DFT results

YPaAs3 (space group P4/nmm); r2SCAN; V/N 22.9 Å3/atom
Pt3Ga2Si4 (space group P-3m1); r2SCAN; G-modulus 31 GPa; elastic modulus (E) 88 GPa
tetragonal Th₅Ag₂Sb (space group I4/mcm, No. 140), (211) surface plane; r²SCAN+rVV10; surface energy 1.35 J/m²
tetragonal CaTiAl₄ (space group P4/nmm, No. 129); r2SCAN; density ρ 2.59 g/cm^3; E_compound − E_competing phases 179 meV atom⁻¹; cohesive energy per atom 3.76 eV atom⁻¹; Fermi-level density of states 0.74 per eV per atom
TiGe3O8 (space group P21/c); r2SCAN; density ρ 5.68 g/cm^3; E_compound − E_competing phases 25 meV atom⁻¹; cohesive energy per atom 5.42 eV atom⁻¹
ScMnCo (space group Imma); r2SCAN; density ρ 5.85 g/cm^3; E_compound − E_competing phases 6 meV atom⁻¹; cohesive energy per atom 4.23 eV atom⁻¹; Fermi-level density of states 0.56 per eV per atom
trigonal V₄C₂H (space group P3̄m1, No. 164); r2SCAN; density ρ 5.69 g/cm^3; E_compound − E_competing phases 27 meV atom⁻¹; cohesive energy per atom 5.70 eV atom⁻¹; Fermi-level density of states 0.57 per eV per atom
Cu4Au4Te (space group P4/nmm); r2SCAN; density ρ 13.42 g/cm^3; E_compound − E_competing phases 64 meV atom⁻¹; cohesive energy per atom 3.51 eV atom⁻¹; Fermi-level density of states 0.30 per eV per atom
cubic Mg₄Ir₇Si₆ (space group Im3̄m, No. 229), (111) surface plane; r2SCAN; surface energy 1.68 J/m²
trigonal BaBAsO₅ (space group P3₁21, No. 152); r²SCAN, without spin-orbit coupling, over all directions; average electron effective mass 0.55 m_0
triclinic Pb₂MgZn₇Sn₂O₈ (space group P1, No. 1), (001) surface plane; RPBE (remark: relaxed again to a volume 9% larger than its try's); Ead of H using RPBE 0.16 eV; adsorption energy of OH calculated with the RPBE functional 0.60 eV; H adsorption energy minus OH adsorption energy (RPBE) -0.44 eV
orthorhombic CoSbS₃ (space group Pnma, No. 62); r2SCAN; incompressibility 49 GPa
trigonal Ni₂Ga₂Ge (space group P3m1, No. 156), (112̄0) surface plane, spin-restricted; r2SCAN; surface energy 1.04 J/m²
cubic MgSnN₂ (space group Fd3̄m, No. 227), substitutional aluminum on the tin site; r²SCAN+rVV10, against HSE06's band edges; Al acceptor level above the valence band maximum 0.34 eV; depth of the defect's deepest level from the nearer band edge 0.34 eV
tetragonal Co₄Pt₂₀BP₃ (space group P4/mmm, No. 123); r2SCAN; incompressibility 240 GPa
rhombohedral Sr₂NF (space group R3̄m, No. 166), (0001) surface plane; r2SCAN (remark: may be polar); surface energy 0.96 J/m²
orthorhombic ScCoP (space group Pnma, No. 62); r2SCAN; max. atomic moment 0.99 μB; spontaneous magnetization 0.25 T; abs((N_↑ − N_↓)/(N_↑ + N_↓)) at EF 13 %; ferromagnetic stabilization energy relative to the lowest competing magnetic order 29 meV per magnetic atom
cubic Ba₇Ta₈O₂₄ (space group Pm3̄m, No. 221), compare: mixture; RPBE against the same mixture relaxed again; energy above the competing-phase mixture (RPBE) 43 meV atom⁻¹
cubic Na₃Dy₄Cu₂₄ZnO₃₂ (space group I23, No. 197); r²SCAN+U; E_form -1.36 eV atom⁻¹
L21 ScAg₂In; r2SCAN; incompressibility 96 GPa
graphane (CH) (space group P3̄m1, No. 164), (0001) surface plane; r²SCAN+rVV10; IP 4.84 eV
Ag2TeO3 (space group P21/c); r2SCAN; E_form -0.64 eV atom⁻¹
SrRu2O4 (space group P21/m), (101) surface; r2SCAN; electron work function 3.92 eV
orthorhombic CsHf₃Ta₂B₁₂ (space group Pbcm, No. 57); r2SCAN; E_form -0.77 eV atom⁻¹
hexagonal MoN₂ (space group P6₃/mmc, No. 194), (101̄4) surface plane; r²SCAN+rVV10; surface energy 2.80 J/m²
trigonal Zr₈Ru₂N₅ (space group P3̄m1, No. 164), (011̄1) surface plane; r2SCAN; electron work function 3.44 eV
trigonal AuSe₂ (space group P3̄m1, No. 164); a learned potential, on a structure that the potential relaxed and DFT didn't; volume of the MLFF-optimized structure without DFT optimization 20.14 Å3/atom; formation energy from a machine-learning potential on its own relaxed structure without DFT relaxation 0.075 eV atom⁻¹; MLIP energy above competing phases (MLIP-relaxed structure, no DFT relaxation) 86 meV atom⁻¹
hexagonal Ti₅Sn₂N₄ (space group P6̄m2, No. 187); r2SCAN; computed electronic band gap 0.00 eV
rhombohedral CaYO₂ (space group R3̄m, No. 166); r2SCAN; G-modulus 90 GPa; elastic modulus (E) 222 GPa
ε-Fe2N-type W₂C, (213̄1) surface plane; r2SCAN; electron work function 4.36 eV [experiment: W2C (phase not stated): work function = 4.58 eV (thermionic emission)]
triclinic Li₉In₂N₅ (space group P1̄, No. 2); r2SCAN; density ρ 3.67 g/cm^3; E_compound − E_competing phases 53 meV atom⁻¹; cohesive energy per atom 3.08 eV atom⁻¹
orthorhombic FeNiAs₂ (space group Pmma, No. 51); r2SCAN; magnetic moment 0.00 μB per atom